First-principles data

ωB97M-V/SMD//B3LYP-D4 gives the aqueous cleavage of the B-N bond of B(NH2)2-NHB(NH2)2 (a cluster model of boron nitride) by H3PO4 (3 further explicit waters, etchant at 1 mol/L, associative path) (remark: this method missed its lab check; probably overstates the barrier, as another protonated group would leave first) an activation free energy at 25 °C (largest rise from the reactants or any earlier minimum) of 49.2 kJ/mol and a log10 of the Eyring rate constant per bond (s⁻¹) at 25 °C and 1 M etchant of 4.2.

r²SCAN-D4/SMD//B3LYP-D4 predicts that the aqueous cleavage of the Si-Si bond of SiH2-SiH2 in the ring SiH2(SiH2)5 (a cluster model of amorphous silicon) by F⁻ (3 further explicit waters, etchant at 1 mol/L, associative path) (remark: this method missed its lab check) has an activation free energy at 25 °C (largest rise from the reactants or any earlier minimum) of 96.4 kJ/mol and a log10 of the Eyring rate constant per bond (s⁻¹) at 25 °C and 1 M etchant of -4.1.

LC-ωPBE-D3(BJ)/SMD//B3LYP-D4 gives the aqueous cleavage of the Si-As bond of SiH2(OH)-AsH2 (a cluster model of arsenic-doped silicon) by acid hydrolysis with H3O⁺ (explicit solvation by 3 further H2O, 1 mol dm⁻³ etchant, by an associative mechanism) (remark: this method missed its lab check; probably too high, as the hydronium must stay beside the bond) an activation free energy at 25 °C (largest rise from the reactants or any earlier minimum) of 76.9 kJ/mol and a log10 of the Eyring rate constant per bond (s⁻¹) at 25 °C and 1 M etchant of -0.7.

ωB97M-V/SMD//B3LYP-D4 predicts that the aqueous cleavage of the Ge-O bond of Ge(GeH3)(OH)2-OGeH3 (a cluster model of germanium's native oxide) by H2O2 (keeping its O-O bond) (1 M etchant, 3 more waters treated explicitly, associative channel, distinct from the lowest-lying path found) (remark: this method missed its lab check) has an activation free energy at 25 °C (largest rise from the reactants or any earlier minimum) of 85.2 kJ/mol.

LC-ωPBE-D3(BJ)/SMD//B3LYP-D4 gives Si–Si bond rupture in aqueous medium with F⁻ as the etching species (silicon represented by the cluster Si(SiH₃)F₂–SiH₃) (no explicit water beyond the model, etchant concentration 1 mol·L⁻¹, associative mechanism) (remark: this method missed its lab check; rough, as its top isn't a saddle; with so few waters the barrier may be far off) an activation free energy at 25 °C (largest rise from the reactants or any earlier minimum) of 89.0 kJ/mol and a log10 of the Eyring rate constant per bond (s⁻¹) at 25 °C and 1 M etchant of -2.8.

LC-ωPBE-D3(BJ)/SMD//B3LYP-D4 predicts that the aqueous oxidation of the In-Sb bond of InCl2(H2O)-SbH2 (a cluster model of InSb) by H2O2 (3 further explicit waters, etchant at 1 mol/L, an alternative to the lowest path found, multistep oxidation) (remark: this method missed its lab check; the vibrations don't confirm a saddle; the metal has fewer neighbors than in many solids, so may react far more easily than its film; the metal may hold too few waters; ωB97M-V's barriers on metals are below measured ones) has an activation free energy at 25 °C (largest rise from the reactants or any earlier minimum) of 137.4 kJ/mol.

LC-ωPBE-D3(BJ)/SMD//B3LYP-D4 gives the Si-O bond of Si(OH)₂-O in the Si(OH)₂O(SiH₂O)₃ ring broken by aqueous HF, as a cluster model of SiO₂ (1 M etchant, 3 more waters treated explicitly, associative channel, distinct from the lowest-lying path found) (remark: this method missed its lab check) an activation free energy at 25 °C (largest rise from the reactants or any earlier minimum) of 56.8 kJ/mol.

r²SCAN-D4/SMD//B3LYP-D4 gives the H₃PO₄-facilitated splitting of the Si–N linkage of Si(NHSiH₃)₃-NH₂ (a molecular model of silicon nitride) by water in aqueous media (1 M etchant, 3 more waters treated explicitly, associative channel, distinct from the lowest-lying path found) (remark: this method missed its lab check; ωB97M-V's Si-N barriers are far below those from measured etch rates) an activation free energy at 25 °C (largest rise from the reactants or any earlier minimum) of 40.6 kJ/mol.

PBE0-D3(BJ)/SMD//B3LYP-D4 predicts that the aqueous cleavage of the Si-H bond of SiH2(SiH3)-H (a cluster model of silicon) by F⁻ with NH4⁺ (3 further explicit waters, etchant at 1 mol/L, its parts already together, associative path) (remark: this method missed its lab check) has an activation free energy at 25 °C (largest rise from the reactants or any earlier minimum) of 85.9 kJ/mol and a base-10 logarithm of the per-bond Eyring rate in s⁻¹ at 25 °C and a pre-associated etchant concentration of 1 mol L⁻¹ of -2.3.

ωB97M-V/C-PCM//B3LYP-D4 predicts that the aqueous cleavage of the B-O bond of BF2-OSi(OH)3 (a cluster model of borosilicate glass) by F⁻ with NH4⁺ (associative mechanism, 3 additional explicit waters, preformed etchant complex at 1 mol/L) (remark: this method missed its lab check) has an activation free energy at 25 °C (largest rise from the reactants or any earlier minimum, on or off the pathway) of 107.2 kJ/mol and a base-10 logarithm of the per-bond Eyring rate in s⁻¹ at 25 °C and a pre-associated etchant concentration of 1 mol L⁻¹ of -6.0.

DLPNO-CCSD(T)/CBS//B3LYP-D4 plus ωB97M-V/SMD solvation gives Si–N bond cleavage in SiF₃-N(SiH₃)₂ (silicon nitride cluster model) via acid hydrolysis with aqueous H₃O⁺ (explicit solvation by 2 further H2O, 1 mol dm⁻³ etchant, by an associative mechanism) (remark: this method missed its lab check; ωB97M-V's Si-N barriers are far below those from measured etch rates) an activation free energy at 25 °C (largest rise from the reactants or any earlier minimum) of 83.0 kJ/mol and a log10 of the Eyring rate constant per bond (s⁻¹) at 25 °C and 1 M etchant of -1.7.

LC-ωPBE-D3(BJ)/SMD//B3LYP-D4 predicts that the aqueous cleavage of the Si-O bond of Si(OSiH3)2(OH)-OH (a cluster model of SiO2) by acid hydrolysis with H3O⁺ (3 further explicit waters, etchant at 1 mol/L, associative path) (remark: this method missed its lab check; probably too high, as the hydronium must stay beside the bond) has an activation free energy at 25 °C (largest rise from the reactants or any earlier minimum) of 72.5 kJ/mol and a log10 of the Eyring rate constant per bond (s⁻¹) at 25 °C and 1 M etchant of 0.1.

LC-ωPBE-D3(BJ)/SMD//B3LYP-D4 predicts that the aqueous cleavage of the Si-C bond of SiF3-CH2Cl (a cluster model of a low-k film, as made or after a plasma) by water (3 further explicit waters, in pure water, associative path) (remark: this method missed its lab check) has an activation free energy at 25 °C (largest rise from the reactants or any earlier minimum) of 138.6 kJ/mol and a log10 of the Eyring rate constant per bond (s⁻¹) in pure water at 25 °C of -11.5.

ωB97M-V/C-PCM//B3LYP-D4 predicts that neutral aqueous hydrolysis of MoO₂(OH)–OMoO₂OH (a cluster mimicking MoO₃) at the Mo–O bond (hydrolysis in pure water, 6 additional explicit water molecules) (remark: this method missed its lab check; the metal has fewer neighbors than in many solids, so may react far more easily than its film; the metal may hold too few waters; ωB97M-V's barriers on metals are below measured ones; forms with a further bridge, which can be much lower, were left out) has an activation free energy at 25 °C (largest rise from the reactants or any earlier minimum) of 31.7 kJ/mol and a log10 of the Eyring rate constant per bond (s⁻¹) in pure water at 25 °C of 7.2.

PBE0-D3(BJ)/SMD//B3LYP-D4 gives the aqueous oxidation of the Ge-Ge bond of Ge(GeH3)2(OH)-GeH3 (a cluster model of germanium) by peracetic acid with HF (3 further explicit waters, etchant at 1 mol/L, its parts already together, multistep oxidation) (remark: this method missed its lab check; ωB97M-V's barriers for Ge and SiGe are far above those from measured etch rates) an activation free energy at 25 °C (largest rise from the reactants or any earlier minimum) of 90.2 kJ/mol and a base-10 logarithm of the per-bond Eyring rate in s⁻¹ at 25 °C and a pre-associated etchant concentration of 1 mol L⁻¹ of -3.0.

ωB97M-V/C-PCM//B3LYP-D4 predicts that the aqueous oxidation of the Ge-Si bond of Ge(SiH3)2(OH)-SiH3 (a cluster model of SiGe) by H2O2 with F⁻ (3 further explicit waters, etchant at 1 mol/L, its parts already together, multistep oxidation) (remark: this method missed its lab check; ωB97M-V's barriers for Ge and SiGe are far above those from measured etch rates) has an activation free energy at 25 °C (largest rise from the reactants or any earlier minimum) of 58.2 kJ/mol and a base-10 logarithm of the per-bond Eyring rate in s⁻¹ at 25 °C and a pre-associated etchant concentration of 1 mol L⁻¹ of 2.6.

ωB97M-V/SMD//B3LYP-D4 predicts that Al–O bond cleavage by H₃PO₄ in the aluminum silicate cluster model Al(OH)₂(H₂O)-OSi(OH)₃ in aqueous solution (3 additional explicit H₂O, etchant at 1 mol L⁻¹, path starting with binding of the new group at the metal center) (remark: this method missed its lab check; the metal has fewer neighbors than in many solids, so may react far more easily than its film; the metal may hold too few waters; ωB97M-V's barriers on metals are below measured ones; forms with a further bridge, which can be much lower, were left out) has an activation free energy at 25 °C (largest rise from the reactants or any earlier minimum) of 45.9 kJ/mol and a log10 of the Eyring rate constant per bond (s⁻¹) at 25 °C and 1 M etchant of 4.8.

LC-ωPBE-D3(BJ)/SMD//B3LYP-D4 predicts that Al–P bond cleavage in Al(OH)₂(H₂O)-PH₂ (a cluster model of AlP) by H₃PO₄ in aqueous solution (3 additional explicit H₂O, etchant at 1 mol L⁻¹, path starting with binding of the new group at the metal center) (remark: this method missed its lab check; the metal has fewer neighbors than in many solids, so may react far more easily than its film; the metal may hold too few waters; ωB97M-V's barriers on metals are below measured ones) has an activation free energy at 25 °C (largest rise from the reactants or any earlier minimum) of 21.9 kJ/mol and a log10 of the Eyring rate constant per bond (s⁻¹) at 25 °C and 1 M etchant of 8.9.

PBE0-D3(BJ)/SMD//B3LYP-D4 gives H₂O₂/F⁻ oxidation of the Ge-H bond in the SiGe cluster model GeH₂(SiH₃)-H, in water (3 additional explicit water molecules, 1 M preassociated etchant, single-step oxidation) (remark: this method missed its lab check; B3LYP-D4 and ωB97M-V disagree, so the saddle may be misplaced; ωB97M-V's barriers for Ge and SiGe are far above those from measured etch rates) an activation free energy at 25 °C (largest rise from the reactants or any earlier minimum) of 132.5 kJ/mol and a base-10 logarithm of the per-bond Eyring rate in s⁻¹ at 25 °C and a pre-associated etchant concentration of 1 mol L⁻¹ of -10.4.

ωB97M-V/C-PCM//B3LYP-D4 predicts that the Si–N bond-breaking reaction between OH⁻ and a cluster mimicking silicon nitride (SiF₃-NHSiH₃) under aqueous conditions (explicit solvation by 2 further H2O, 1 mol dm⁻³ etchant, by an associative mechanism) (remark: this method missed its lab check; ωB97M-V's Si-N barriers are far below those from measured etch rates) has an activation free energy at 25 °C (largest rise from the reactants or any earlier minimum) of 64.0 kJ/mol and a log10 of the Eyring rate constant per bond (s⁻¹) at 25 °C and 1 M etchant of 1.6.

PBE0-D3(BJ)/SMD//B3LYP-D4 predicts that the aqueous oxidation of the Zn-Se bond of Zn(OH)(H2O)2-SeH (a cluster model of ZnSe) by H2O2 (3 further explicit waters, etchant at 1 mol/L, an alternative to the lowest path found, multistep oxidation) (remark: this method missed its lab check; rough, as a constrained structure stands in for a saddle; the metal has fewer neighbors than in many solids, so may react far more easily than its film; the metal may hold too few waters; ωB97M-V's barriers on metals are below measured ones) has an activation free energy at 25 °C (largest rise from the reactants or any earlier minimum) of 96.3 kJ/mol.

LC-ωPBE-D3(BJ)/SMD//B3LYP-D4 predicts that H₃O⁺-assisted hydrolysis of Ga(OH)₂(H₂O)–NH₂ (a cluster mimicking GaN) at the Ga–N bond in water (hydrolytic pathway, 1 M etchant, 3 added explicit waters) (remark: this method missed its lab check; the metal has fewer neighbors than in many solids, so may react far more easily than its film; the metal may hold too few waters; ωB97M-V's barriers on metals are below measured ones) has an activation free energy at 25 °C (largest rise from the reactants or any earlier minimum) of 57.3 kJ/mol and a log10 of the Eyring rate constant per bond (s⁻¹) at 25 °C and 1 M etchant of 2.8.

LC-ωPBE-D3(BJ)/SMD//B3LYP-D4 predicts that Si–Si oxidation by HO₂⁻(aq) in silicon modeled as the Si(OH)₃-Si(SiH₃)₃ cluster (extra explicit H2O: 3, etchant: 1 mol/L, reaction type: multistep oxidation) (remark: this method missed its lab check) has an activation free energy at 25 °C (largest rise from the reactants or any earlier minimum) of 59.3 kJ/mol and a log10 of the Eyring rate constant per bond (s⁻¹) at 25 °C and 1 M etchant of 2.4.

r²SCAN-D4/SMD//B3LYP-D4 predicts that the aqueous cleavage of the Si-O bond of Si(OH)₃-OC₂H₅ (a cluster model of deposited SiO₂) by H₃PO₄ (explicit solvation by 3 further H2O, 1 mol dm⁻³ etchant, by an associative mechanism) (remark: this method missed its lab check) has an activation free energy at 25 °C (largest rise from the reactants or any earlier minimum) of 50.9 kJ/mol and a log10 of the Eyring rate constant per bond (s⁻¹) at 25 °C and 1 M etchant of 3.9.